Relaxed structures from a DFT study of these cases:
- W on Ga's site with added H near the interface of amorphous HfO2 on amorphous InGaZnO4
- W on Ga's site near the interface of amorphous HfO2 on amorphous InGaZnO4

They can include metastable forms and reference structures, such as a clean host or a free molecule. Learned potentials proposed many of the starting structures, and made any amorphous part.

A periodic cell (Ga19HHf40In20O160WZn20, charge +2), relaxed in r2SCAN:
261
Lattice="11 0 0 0 11 0 0 0 26.3517" pbc="T T T"
O 7.773 0.944 0.044
O 5.916 8.322 0.079
In 1.667 9.251 0.167
O 5.165 10.967 0.394
Ga 0.825 4.353 0.603
O 10.201 5.51 0.688
O 3.354 8.122 0.667
In 9.436 2.05 0.823
Zn 5.313 1.901 0.971
O 0.093 7.943 1.033
O 7.538 9.652 1.508
O 4.31 4.889 1.585
O 7.199 5.434 1.617
Zn 6.993 7.485 1.569
O 1.718 5.53 1.725
In 4.903 9.493 1.837
O 0.777 10.224 1.823
In 1.96 0.969 1.906
O 0.963 2.872 1.909
In 9.657 9.464 1.856
Zn 7.303 0.508 2.169
O 3.76 2.014 2.186
Ga 8.97 5.428 2.218
O 6.645 2.383 2.389
Zn 2.946 3.767 2.415
In 3.507 6.665 2.378
Ga 0.567 6.806 2.393
O 8.802 7.407 2.364
O 9.322 0.61 2.451
O 9.256 3.538 2.521
Zn 5.914 4.245 2.512
O 5.352 7.641 2.829
O 3.267 10.358 2.841
O 1.885 7.798 3.18
O 5.886 10.76 3.411
O 10.491 5.818 3.521
Ga 1.643 9.618 3.528
In 0.144 3.777 3.664
Zn 4.329 0.913 3.751
Zn 8 2.719 3.832
O 1.266 0.562 4.04
O 10.418 9.178 4.035
O 2.118 3.98 4.21
In 10.181 0.369 4.415
O 5.501 4.603 4.38
O 7.928 5.648 4.583
In 9.174 7.364 4.566
In 5.934 6.87 4.724
O 3.581 6.503 4.872
O 7.398 8.473 4.941
Ga 6.852 10.182 4.868
O 10.206 2.476 4.955
O 8.249 0.361 5.19
O 3.747 1.79 5.386
In 3.667 4.419 5.402
O 2.08 9.362 5.401
O 7.213 2.76 5.574
Ga 6.928 4.593 5.839
Ga 2.984 7.857 5.93
In 2.046 0.699 6.061
Zn 0.236 9.036 6.115
O 5.904 10.985 6.276
Zn 5.357 2.141 6.361
O 10.497 7.313 6.369
O 0.008 10.897 6.413
O 10.63 4.745 6.543
Ga 10.573 2.909 6.68
O 4.521 8.38 6.803
Ga 7.733 1.04 6.875
O 4.961 4.056 6.988
Zn 5.785 6.868 7.327
O 1.067 2.127 7.447
O 1.844 7.341 7.396
Ga 4.743 10.084 7.392
O 7.86 4.773 7.545
W 0.371 6.05 7.56
O 9.256 2.152 7.724
O 3.067 10.808 7.726
H 7.871 5.699 7.877
O 6.522 2.004 7.969
O 1.745 4.943 8.04
O 8.389 10.63 8.003
In 10.321 0.361 8.341
O 7.213 7.263 8.608
Zn 2.05 3.089 8.811
Ga 4.901 4.253 8.863
O 4.713 6.105 8.867
Zn 2.965 6.843 9.003
O 5.615 10.195 8.995
In 7.954 3.279 9.065
O 10.438 6.206 9.079
O 0.464 9.727 9.053
In 7.522 9.192 9.203
O 3.936 2.764 9.345
Ga 2.256 10.163 9.282
Zn 5.692 1.172 9.481
O 3.349 8.762 9.903
O 6.321 4.387 10.124
O 2.099 0.532 10.476
O 10.153 0.669 10.483
O 7.276 1.847 10.507
In 6.341 6.585 10.452
O 1.391 3.221 10.644
O 9.128 3.947 10.69
O 2.279 6.215 10.706
Ga 9.679 5.729 10.762
O 8.937 9.395 10.781
Ga 4.787 9.745 10.819
Ga 10.789 9.793 10.842
O 6.319 8.719 11.058
O 4.976 0.547 11.174
Zn 0.648 1.561 11.257
In 3.458 1.928 11.344
O 8.279 6.641 11.44
O 1.132 8.698 11.536
In 8.315 0.474 11.603
Ga 2.797 7.745 11.65
Ga 1.756 4.719 11.688
Zn 6.864 3.254 11.843
O 4.719 6.737 11.911
O 3.533 3.924 12.089
O 10.924 5.341 12.061
O 3.868 9.2 12.485
In 9.799 3.441 12.677
Ga 4.585 5.181 12.81
In 8.569 8.541 12.757
O 10.415 10.005 12.804
O 8.165 2.147 13.039
O 0.125 1.895 13.131
Zn 5.501 8.227 13.135
O 2.952 1.192 13.291
O 6.229 4.422 13.266
Ga 0.676 8.637 13.325
O 7.658 10.539 13.311
O 2.007 6.993 13.374
O 1.395 4.206 13.59
O 10.279 7.522 13.748
O 7.132 7.587 13.799
Zn 7.614 5.8 13.909
Zn 3.354 10.417 14.013
Zn 10.506 0.3 14.155
O 9.325 4.805 14.191
Hf 0.196 5.808 14.294
Hf 1.841 2.423 14.402
O 4.222 5.647 14.611
O 1.81 9.139 14.712
Hf 7.633 1.015 14.822
O 4.715 8.464 15.026
Hf 3.047 7.316 15.126
O 5.947 2.327 15.234
O 0.891 0.643 15.521
Hf 5.373 4.216 15.497
O 9.24 0.155 15.6
O 8.818 2.575 15.761
O 3.406 2.947 15.786
O 1.694 5.939 15.788
O 7.05 5.307 15.884
O 6.242 10.925 15.884
O 0.748 3.066 15.969
O 3.485 10.89 15.951
O 10.296 5.963 16.217
Hf 8.972 4.46 16.4
O 7.613 8.297 16.506
Hf 4.75 1.273 16.582
Hf 5.845 9.062 16.572
Hf 1.342 9.978 16.654
Hf 10.352 1.606 16.888
O 10.923 8.428 16.898
O 2.518 8.026 17.026
Hf 2.037 3.34 17.49
O 5.205 4.283 17.459
Hf 0.8 6.714 17.483
O 5.068 7.431 17.695
O 10.343 3.681 17.755
Hf 9.048 8.844 17.758
O 10.591 10.69 17.792
Hf 6.541 6.055 18.092
O 6.05 1.487 18.168
O 7.968 4.526 18.153
O 3.588 2.163 18.256
O 2.378 10.258 18.289
O 1.132 1.815 18.384
O 5.099 9.891 18.408
O 9.055 1.66 18.455
O 1.974 5.106 18.497
O 7.926 10.256 18.53
O 8.04 7.285 18.849
Hf 3.54 8.503 18.905
O 10.561 6.171 19.072
Hf 5.42 3.19 19.24
Hf 9.311 3.487 19.459
O 1.617 7.727 19.48
Hf 2.598 0.791 19.614
Hf 6.288 0.01 19.675
Hf 9.621 0.177 19.683
O 5.725 5.402 19.72
O 9.959 8.901 19.801
O 7.188 2.955 20.22
Hf 1.114 5.592 20.328
O 4.737 1.271 20.393
O 0.597 0.07 20.526
Hf 9.189 6.936 20.502
O 0.251 3.864 20.625
O 4.175 7.564 20.587
O 2.999 9.88 20.554
O 4.173 3.768 20.727
O 9.722 1.909 20.826
O 8.746 4.995 20.779
O 7.971 0.058 20.896
Hf 0.815 9.037 20.925
O 2.297 1.963 21.274
O 5.923 9.726 21.383
Hf 4.48 5.703 21.478
O 0.035 6.983 21.591
Hf 0.403 2.074 21.833
O 2.371 5.836 21.9
Hf 7.507 3.824 22.025
O 7.964 7.679 21.95
Hf 4.11 9.198 22.206
Hf 4.134 2.266 22.251
O 6.233 5.328 22.323
O 10.004 9.548 22.439
Hf 7.843 9.709 22.398
O 2.012 8.566 22.508
O 4.016 0.187 22.785
O 6.13 2.505 22.89
O 3.984 4.221 23.138
O 4.901 7.377 23.124
O 8.729 2.696 23.276
O 8.433 5.239 23.333
O 0.657 0.688 23.421
Hf 1.425 6.867 23.412
O 0.427 3.26 23.485
Hf 7.045 6.741 23.593
O 8.458 0.007 23.982
O 7.027 8.765 24.057
O 3.252 2.071 24.251
Hf 10.356 10.332 24.309
Hf 9.745 4.133 24.35
O 10.858 5.969 24.413
O 6.078 0.23 24.475
O 3.766 9.293 24.483
Hf 7.255 1.891 24.559
Hf 4.107 0.248 24.847
O 2.814 6.308 24.79
O 0.542 8.539 24.807
Hf 1.203 1.935 24.998
Hf 4.002 4.165 25.053
O 5.53 5.733 25.14
Hf 4.4 7.524 25.226
O 8.139 6.639 25.417
O 5.506 2.864 25.633
O 8.225 3.478 25.661
O 10.735 0.696 25.84
Hf 10 7.208 25.795
O 9.23 9.217 25.845
Hf 7.194 9.953 25.776
O 10.75 3.186 25.936
O 2.222 3.668 25.905
O 2.353 0.347 26.09
Zn 7.067 4.965 26.113

A periodic cell (Ga19HHf40In20O160WZn20, charge +1, net moment 1 μB), relaxed in r2SCAN:
261
Lattice="11 0 0 0 11 0 0 0 26.3517" pbc="T T T"
O 7.772 0.936 0.035
O 5.91 8.311 0.075
In 1.656 9.251 0.182
O 5.155 10.962 0.397
Ga 0.832 4.329 0.649
O 10.189 5.493 0.673
O 3.345 8.113 0.657
In 9.411 2.057 0.852
Zn 5.309 1.906 0.999
O 0.083 7.94 1.025
O 7.524 9.658 1.504
O 4.3 4.867 1.628
O 7.173 5.409 1.639
Zn 6.973 7.47 1.579
O 1.709 5.542 1.737
In 4.873 9.49 1.844
O 0.756 10.242 1.798
In 1.942 0.973 1.936
In 9.639 9.464 1.859
O 0.982 2.893 1.966
Zn 7.284 0.5 2.195
O 3.76 1.989 2.211
Ga 8.956 5.422 2.22
O 8.782 7.391 2.34
O 6.662 2.387 2.394
In 3.491 6.651 2.4
Ga 0.554 6.816 2.396
O 9.297 0.621 2.46
O 9.27 3.545 2.534
Zn 2.981 3.747 2.529
Zn 5.901 4.24 2.602
O 5.335 7.639 2.824
O 3.227 10.333 2.845
O 1.873 7.808 3.169
O 5.862 10.741 3.421
O 10.473 5.827 3.51
Ga 1.567 9.61 3.551
In 0.148 3.804 3.741
Zn 4.285 0.862 3.779
Zn 8.054 2.678 3.853
O 10.412 9.178 3.933
O 1.242 0.56 4.04
O 2.135 3.976 4.278
In 10.17 0.314 4.436
O 5.398 4.625 4.444
O 7.877 5.659 4.574
In 9.186 7.367 4.578
In 5.925 6.882 4.727
O 10.182 2.429 4.945
O 3.554 6.575 4.888
O 7.4 8.478 4.926
Ga 6.842 10.181 4.88
O 8.233 0.369 5.182
O 3.726 1.691 5.423
O 2.058 9.4 5.419
O 7.183 2.756 5.558
In 3.534 4.578 5.605
Ga 6.873 4.582 5.827
Ga 2.992 7.927 5.958
In 2.017 0.668 6.077
Zn 5.328 2.164 6.335
O 5.932 10.999 6.3
O 10.734 4.721 6.361
O 10.448 7.333 6.353
O 10.989 10.86 6.421
Zn 0.34 9 6.459
Ga 10.582 2.94 6.659
O 4.556 8.429 6.786
Ga 7.719 1.062 6.869
O 4.994 4.064 7.002
Zn 5.789 6.905 7.333
O 1.816 7.452 7.403
Ga 4.75 10.121 7.41
O 1 2.064 7.519
O 7.849 4.782 7.521
W 0.372 6.058 7.514
O 9.238 2.2 7.699
O 2.033 4.951 7.708
H 7.889 5.711 7.833
O 3.066 10.808 7.759
O 6.508 2.033 7.967
O 8.415 10.688 8.022
In 10.356 0.455 8.336
O 7.226 7.3 8.601
Zn 2.071 3.201 8.716
Ga 4.941 4.251 8.867
O 4.743 6.112 8.879
Zn 2.893 6.586 8.882
In 7.96 3.295 9.05
O 0.467 9.754 9.017
O 5.636 10.217 9.008
O 10.475 6.047 9.061
In 7.544 9.226 9.184
O 3.936 2.783 9.341
Ga 2.269 10.147 9.308
Zn 5.7 1.191 9.481
O 3.388 8.778 9.925
O 6.343 4.403 10.138
In 6.348 6.615 10.437
O 2.083 0.495 10.533
O 10.159 0.688 10.483
O 7.287 1.855 10.499
O 1.398 3.254 10.577
O 9.097 3.936 10.725
Ga 9.683 5.71 10.747
O 2.284 6.187 10.669
O 8.951 9.413 10.772
Ga 4.802 9.763 10.826
Ga 10.805 9.816 10.819
O 6.339 8.738 11.072
O 4.983 0.567 11.18
Zn 0.647 1.613 11.215
In 3.447 1.933 11.316
O 8.299 6.657 11.411
O 1.126 8.667 11.483
In 8.317 0.479 11.591
Ga 2.823 7.747 11.563
Ga 1.752 4.717 11.679
Zn 6.894 3.276 11.829
O 4.72 6.74 11.899
O 3.521 3.921 12.097
O 10.923 5.334 12.058
O 3.877 9.202 12.497
In 9.8 3.437 12.694
In 8.582 8.536 12.728
Ga 4.587 5.181 12.795
O 10.45 10.002 12.784
O 8.166 2.146 13.044
O 0.142 1.899 13.117
Zn 5.509 8.23 13.126
O 2.973 1.21 13.291
O 6.23 4.424 13.267
O 2.012 6.991 13.341
Ga 0.703 8.62 13.282
O 7.684 10.538 13.308
O 1.391 4.207 13.589
O 10.29 7.528 13.734
O 7.145 7.59 13.783
Zn 7.608 5.803 13.917
Zn 3.358 10.428 13.993
Zn 10.525 0.292 14.137
O 9.322 4.811 14.194
Hf 0.196 5.814 14.283
Hf 1.848 2.425 14.393
O 4.22 5.643 14.6
O 1.813 9.136 14.694
Hf 7.644 1.011 14.816
O 4.732 8.442 15.034
Hf 3.047 7.321 15.096
O 5.955 2.326 15.237
O 0.901 0.643 15.515
Hf 5.37 4.213 15.49
O 9.258 0.162 15.587
O 8.825 2.576 15.76
O 3.415 2.949 15.786
O 1.696 5.951 15.772
O 7.049 5.306 15.887
O 3.495 10.884 15.94
O 6.252 10.921 15.881
O 0.759 3.064 15.971
O 10.301 5.963 16.215
Hf 8.976 4.462 16.401
O 7.62 8.294 16.504
Hf 4.759 1.268 16.579
Hf 5.851 9.059 16.572
Hf 1.351 9.974 16.641
Hf 10.36 1.604 16.883
O 10.928 8.428 16.895
O 2.528 8.028 17.013
Hf 2.046 3.336 17.489
O 5.208 4.281 17.459
Hf 0.809 6.715 17.475
O 5.077 7.434 17.709
O 10.345 3.68 17.753
Hf 9.053 8.84 17.759
O 10.594 10.689 17.787
Hf 6.54 6.049 18.094
O 6.055 1.486 18.168
O 7.972 4.523 18.155
O 3.593 2.156 18.255
O 2.381 10.26 18.281
O 1.135 1.815 18.383
O 5.099 9.895 18.404
O 9.063 1.659 18.455
O 1.978 5.106 18.489
O 7.928 10.254 18.525
O 8.041 7.281 18.848
Hf 3.541 8.503 18.904
O 10.564 6.172 19.065
Hf 5.423 3.188 19.244
Hf 9.315 3.485 19.46
O 1.619 7.727 19.473
Hf 2.597 0.787 19.616
Hf 6.289 0.008 19.675
Hf 9.625 0.176 19.682
O 5.727 5.398 19.723
O 9.959 8.899 19.795
O 7.192 2.951 20.222
Hf 1.117 5.594 20.324
O 4.739 1.268 20.393
O 0.599 0.066 20.52
Hf 9.189 6.931 20.501
O 0.253 3.867 20.623
O 4.173 7.56 20.584
O 3.002 9.879 20.55
O 4.173 3.766 20.728
O 9.725 1.908 20.831
O 8.748 4.99 20.779
O 7.974 0.051 20.892
Hf 0.811 9.035 20.928
O 2.294 1.961 21.274
O 5.924 9.723 21.379
Hf 4.479 5.702 21.487
O 0.035 6.982 21.583
Hf 0.402 2.079 21.846
O 2.368 5.836 21.899
Hf 7.516 3.815 22.035
O 7.966 7.667 21.952
Hf 4.11 9.194 22.21
Hf 4.134 2.263 22.256
O 6.235 5.316 22.326
O 10.01 9.542 22.427
Hf 7.845 9.699 22.397
O 2.012 8.564 22.505
O 4.013 0.185 22.785
O 6.13 2.5 22.888
O 3.98 4.218 23.14
O 4.897 7.364 23.119
O 8.728 2.694 23.297
O 8.435 5.229 23.336
O 0.654 0.686 23.416
Hf 1.418 6.868 23.421
O 0.413 3.26 23.499
Hf 7.042 6.729 23.603
O 8.455 10.997 23.969
O 7.022 8.756 24.051
O 3.249 2.07 24.247
Hf 10.351 10.325 24.312
Hf 9.74 4.134 24.385
O 10.846 5.972 24.405
O 6.073 0.225 24.477
O 3.777 9.289 24.474
Hf 7.251 1.886 24.571
O 2.804 6.302 24.785
O 0.541 8.534 24.804
Hf 4.102 0.246 24.853
Hf 1.194 1.923 25.012
Hf 3.989 4.15 25.059
O 5.514 5.722 25.145
Hf 4.393 7.519 25.233
O 8.126 6.62 25.42
O 5.494 2.851 25.64
O 8.211 3.476 25.677
O 10.724 0.683 25.829
Hf 9.988 7.199 25.802
O 9.217 9.206 25.831
Hf 7.184 9.946 25.781
O 2.211 3.657 25.909
O 10.749 3.166 25.967
O 2.349 0.349 26.084
Zn 7.036 4.949 26.142

A periodic cell (Ga19HHf40In20O160WZn20, charge +4), relaxed in r2SCAN:
261
Lattice="11 0 0 0 11 0 0 0 26.3517" pbc="T T T"
O 7.909 1.084 0.063
O 6.109 8.386 0.098
In 1.836 9.367 0.283
O 5.322 0.027 0.381
O 4.407 5.458 0.62
Ga 0.932 4.463 0.749
O 10.434 5.642 0.825
O 3.51 8.233 0.773
Zn 5.527 1.94 0.903
In 9.566 2.238 0.87
O 0.329 8.029 1.192
Zn 7.04 7.478 1.545
O 7.281 5.435 1.647
O 7.642 9.811 1.553
Zn 3.56 4.017 1.703
In 1.994 1.21 1.756
In 5.007 9.611 1.847
In 9.764 9.667 1.84
O 0.839 10.426 1.863
O 3.848 2.183 1.991
O 0.881 2.972 1.994
O 1.891 5.558 2.058
Zn 7.407 0.598 2.189
Ga 9.102 5.535 2.167
O 8.85 7.47 2.204
In 3.766 6.645 2.329
O 6.757 2.414 2.382
O 9.364 0.893 2.628
O 9.322 3.705 2.616
Ga 0.737 6.944 2.623
O 3.345 10.674 2.604
Zn 6.34 4.223 2.823
O 5.498 7.799 2.818
O 4.566 4.639 3.308
O 1.886 8.107 3.49
Ga 1.851 9.999 3.511
O 5.91 10.906 3.465
Zn 4.386 1.171 3.619
O 10.487 6.003 3.636
In 0.211 3.874 3.76
Zn 8.281 2.496 3.901
O 10.129 9.351 3.918
O 1.275 0.802 4.1
In 9.046 7.616 4.385
O 7.602 5.975 4.53
In 10.241 0.355 4.594
O 3.717 6.639 4.565
In 5.788 7.203 4.834
Ga 6.89 10.385 4.91
O 10.128 2.613 5.094
O 6.857 3.127 5.131
O 1.637 4.312 5.159
In 3.716 4.434 5.22
O 7.306 8.643 5.174
O 2.798 9.888 5.174
O 8.217 0.669 5.293
O 3.837 2.114 5.337
Ga 2.807 8.057 5.297
Ga 7.143 4.76 5.833
In 2.156 0.754 6.068
Zn 5.55 2.066 6.193
O 5.484 5.455 6.208
O 5.918 0.06 6.36
O 9.78 7.298 6.409
O 0.182 10.66 6.444
O 4.587 8.234 6.485
Zn 1.389 5.603 6.608
O 1.632 7.486 6.556
Ga 10.526 2.99 6.828
Zn 0.359 8.793 6.976
Ga 7.851 0.917 7.164
O 10.685 4.784 7.243
H 7.76 7.929 7.217
Ga 4.748 9.901 7.243
O 8.126 4.821 7.396
O 3.123 5.036 7.387
O 0.949 1.996 7.537
Zn 4.462 6.591 7.492
O 8.658 10.347 7.732
O 3.214 10.842 7.71
W 9.485 6.169 7.827
O 6.57 2.136 7.943
O 9.226 2.15 7.898
O 7.868 7.492 8.086
In 10.459 0.338 8.351
O 10.886 6.939 8.719
O 0.72 9.581 8.912
O 5.588 9.928 8.86
In 7.862 3.578 9.143
Ga 3.464 4.711 9.19
Zn 5.827 0.966 9.299
Zn 1.664 2.399 9.261
In 7.646 9.335 9.285
Ga 2.454 10.201 9.253
O 4.45 6.341 9.404
O 3.517 2.952 9.551
O 9.041 5.591 9.629
O 7.506 0.273 10.007
O 3.409 8.889 10.144
O 2.051 0.668 10.27
O 2.154 5.511 10.308
O 10.225 0.161 10.428
O 6.34 4.394 10.412
Ga 10.584 6.614 10.541
Ga 2.945 7.168 10.729
O 9.48 8.233 10.668
Ga 10.973 9.423 10.684
In 6.113 6.407 10.776
O 4.864 0.605 10.868
O 0.769 2.963 10.941
O 6.467 8.478 10.851
Ga 4.97 9.734 10.88
O 8.466 2.864 11.035
O 1.104 7.811 11.146
In 3.439 1.888 11.478
In 8.462 0.769 11.689
Zn 0.681 0.911 11.707
Ga 1.571 4.443 11.773
O 10.858 5.412 11.891
Zn 6.691 3.27 12.012
O 4.329 6.654 12.066
In 9.96 3.488 12.3
O 3.282 3.84 12.274
O 0.39 9.912 12.481
In 8.592 8.212 12.585
O 4.455 9.595 12.695
O 6.865 1.574 12.934
O 7.009 6.96 12.865
O 10.249 1.499 12.994
O 8.42 10.142 13.015
O 2.274 1.152 13.13
Ga 4.262 5.093 13.127
Ga 1.015 8.248 13.087
Zn 5.371 8.056 13.297
O 5.966 4.363 13.443
O 1.926 6.558 13.447
O 0.805 3.842 13.589
O 10.318 7.529 13.588
Zn 3.228 10.456 13.882
Zn 10.033 10.652 13.92
O 9.189 4.645 13.955
Zn 7.488 5.594 14.073
Hf 0.065 5.723 14.246
Hf 1.032 2.027 14.569
O 1.893 8.793 14.673
Hf 6.745 1.125 14.853
O 4.077 5.302 14.946
O 4.865 7.928 15.144
Hf 2.98 7.079 15.289
O 0.27 0.145 15.366
O 8.39 0.175 15.464
O 4.969 2.065 15.534
O 10.255 2.566 15.626
O 7.428 2.876 15.591
Hf 5.583 3.996 15.655
O 5.684 10.612 15.747
O 2.931 10.903 15.709
O 1.498 5.783 15.81
O 2.098 2.727 15.992
O 7.118 5.417 15.972
O 10.008 5.916 16.001
Hf 8.994 4.152 16.203
Hf 9.71 0.918 16.643
Hf 1.391 9.782 16.649
O 7.732 8.247 16.73
Hf 5.899 8.796 16.66
Hf 4.33 0.647 17.018
O 2.595 8.028 17.09
O 10.867 8.223 17.114
Hf 0.473 6.328 17.458
O 10.944 4.163 17.558
O 5.293 4.311 17.553
Hf 1.861 3.377 17.818
O 5.234 7.349 17.942
O 10.648 10.581 17.851
O 8.329 4.477 18.049
O 5.949 1.409 18.123
O 2.517 10.57 18.144
Hf 6.78 5.949 18.192
Hf 9.117 8.734 18.15
O 5.044 9.946 18.245
O 9.315 1.951 18.307
O 3.496 2.182 18.333
O 2.126 5.294 18.549
O 8.137 10.47 18.577
O 1 2.046 18.98
Hf 3.615 8.492 19.008
O 8.163 7.164 19.117
Hf 5.286 3.133 19.23
Hf 9.916 3.743 19.307
O 10.607 6.067 19.313
Hf 9.81 0.44 19.693
O 1.703 7.85 19.666
Hf 6.494 0.327 19.828
Hf 2.579 0.829 19.84
O 5.994 5.178 19.83
O 10.012 8.866 20.028
O 6.937 2.446 20.243
O 4.633 1.273 20.431
Hf 1.441 5.854 20.414
O 3.118 9.909 20.539
O 0.63 0.088 20.647
O 8.738 4.777 20.558
O 4.348 7.57 20.624
O 0.524 4.1 20.744
O 9.788 2.216 20.776
O 4.153 3.83 20.775
Hf 9.291 6.708 20.912
O 8.252 0.18 20.972
Hf 0.799 9.085 21.106
O 6.07 9.943 21.412
O 2.331 2.008 21.506
Hf 4.751 5.707 21.587
Hf 7.612 3.606 21.767
O 0.217 7.025 21.761
Hf 0.446 2.361 21.922
O 7.937 7.835 21.868
O 2.621 5.97 22.016
Hf 4.263 9.232 22.238
Hf 4.21 2.357 22.334
O 6.572 5.237 22.361
Hf 7.994 9.78 22.429
O 2.17 8.694 22.603
O 10.149 9.54 22.625
O 4.064 0.227 22.84
O 6.243 2.458 22.885
O 9.016 5.688 22.876
O 5.133 7.433 23.108
O 4.232 4.327 23.173
O 8.82 2.961 23.255
O 0.638 0.9 23.476
O 0.524 3.512 23.55
Hf 1.628 6.977 23.501
Hf 7.314 6.757 23.598
O 8.607 0.151 24.028
O 7.333 8.794 24.137
O 3.378 2.21 24.334
Hf 9.776 4.498 24.379
Hf 10.484 10.468 24.416
O 6.201 0.331 24.502
Hf 7.423 1.998 24.548
O 4.012 9.286 24.537
O 0.157 6.106 24.62
O 3.03 6.327 24.782
Hf 4.204 0.275 24.851
O 5.893 5.87 24.947
O 0.704 8.686 24.942
Hf 1.265 2.123 25.012
Hf 4.121 4.327 25.123
O 8.555 6.389 25.28
Hf 4.622 7.489 25.307
O 8.363 3.605 25.64
O 5.709 3.08 25.679
Hf 7.302 10.071 25.808
O 10.867 3.409 25.933
Hf 10.225 7.342 25.925
O 2.441 0.423 26.05
O 10.862 0.882 25.953
O 9.375 9.321 25.962
O 2.397 3.717 26.151
Zn 6.95 4.824 26.208
